With revTPSS, we obtain for the (11-20) KMgAs surface (#186) (6.7 Å thick layer) (remark: doubtful: it includes the strain energy of another functional's geometry) a surface formation energy of 0.43 J/m2.
Calculations on the (11-20) surface of SrZn2Sb2 (P-3m1) (9.0 Å film) with r²SCAN yield an EA of 2.92 eV.
Calculations on the (0 1 0) In₂Sn surface (#12) (8.4 Å thick layer) with GGA-PBEsol (remark: doubtful: the k-mesh, or the interpolation on it, may be too coarse) yield an average DOS within approximately ±0.2 eV of the Fermi level of 0.612 states/eV per atom.
With RPBE, we obtain for the (10-10) Zn₃SSe₂ surface (#186) (10.3 Å thick layer) a valence band maximum below the vacuum level of 5.81 eV.
Calculations on the (11-20) VTaC₂ surface (#166) (9.2 Å thick layer) with GGA-PBE yield a surface formation energy of 3.13 J/m2.
With GGA-PBE, we obtain for the (1 1 1) L12 HfIr₃ surface (4.5 Å thick layer) (remark: doubtful: it includes the strain energy of another functional's geometry) a surface formation energy of 2.31 J/m2.
Calculations on a C(B) center in tungsten hemiboride (#140) (x_C = 12.5%) with GGA-PBEsol yield an average DOS within approximately ±0.4 eV of the Fermi level of 0.550 states/eV per atom.
Calculations on Pd substituting for Pt in CoPt2Cu (Pmmm) (25% Pd) with GGA-PBEsol yield a lattice parameter along the a axis of 2.704 Å, a lattice constant b of 3.573 Å, a c-axis lattice parameter of 5.408 Å, a ⟨d_NN⟩ (dopant site, 12-fold coordination) of 2.648 Å and an atomic volume change ΔΩ/Ω_0 of -0.495 %.
With PET-OMat-S+D3(BJ) (machine-learned potential), we obtain for a sheet of In5GaSe5S (Cm) (1 layer) a ΔE_f of -0.45 eV atom⁻¹.
Calculations on MoReS₄ (#9) with r2SCAN+D3(BJ) yield a ΔE_f of -0.73 eV atom⁻¹.
With RPBE, we obtain for a neutral V(Nb) center (site 2 of 2) in HfNb₃O₈ (#166) (36-atom supercell) (remark: doubtful: the average over energy may be far from the value at the Fermi level itself, and can even change the other way) an average DOS within approximately ±0.4 eV of the Fermi level of 0.422 states/eV per atom.
Calculations on the (11-20) surface of Ti2C (R-3m) (7.7 Å film) with GGA-PBE yield an average DOS within approximately ±0.2 eV of the Fermi level of 1.048 states/eV per atom.
Calculations on F substituting for O (next to 1 Cd and 3 Sn) in CdSn2O3 (C2/m) (1 in 18) with PBEsol+D3(BJ) (remark: doubtful: it includes the strain energy of another functional's geometry) yield a substitution energy of 0.00 eV.
Calculations on Sc2CSe (R3m) with r2SCANh yield a calculated largest energy gap near the Fermi level of 1.527 eV and a calculated E_gap (HOMO-LUMO) of 1.527 eV.
Calculations on a two-dimensional crystal of Nb₂CS₂ with vdW-DF-cx yield an average DOS within approximately ±0.4 eV of the Fermi level of 0.279 states/eV per atom.
Calculations on the (1 1 0) Nb₂W₃ surface (#12) (8.5 Å thick layer) with SevenNet-0 (machine-learned potential) yield a surface formation energy of 3.33 J/m2.
Calculations on a neutral Cᵢ center in Ti₃MoAl₈ (#38) (relative to the pure elements, supercell of 36 atoms) with LDA (remark: doubtful: it includes the strain energy of another functional's geometry) yield a formation energy E_f of -0.01 eV.
With GGA-PBEsol, we obtain for the (0001) surface of AuCu3O2 (R-3m) (5.8 Å film) an EA of 5.12 eV.
Calculations on TiAl₃O₆ (#146) with GGA-PBEsol yield a lattice parameter along the a axis of 4.872 Å and a c-axis lattice parameter of 13.22 Å.
Calculations on HgMg4ZnS4Se2 (Cm) with GGA-PBE yield a directionally averaged hole effective mass (harmonic mean) of 0.574 m_0 and a ΔE_mix vs. Cm HgZn₅S₄Se₂ and Cm HgMg₅S₄Se₂ of 9.979 meV atom⁻¹.
With r²SCAN, we obtain for Cu6GaSn (P-6m2) a lattice parameter along the a axis of 5.340 Å and a c-axis lattice parameter of 4.246 Å.
With HSE06@PBE, we obtain for the (1 0 0) beta-GaAlO₃ surface (17.5 Å thick layer) an EA of 3.19 eV.
Calculations on ordered MgTe₀.₅Se₀.₅ (#166) with mBJ yield a calculated bandgap of 1.23 eV.
With LDA, we obtain for the (11-20) PbFCl surface (#194) (8.5 Å thick layer) a valence band maximum below the vacuum level of 6.81 eV.